DFT results

Bi₃Ge₂O₁₀Sb [P1, #1]
functional: PBEsol
ΔEf: -1.47 eV atom⁻¹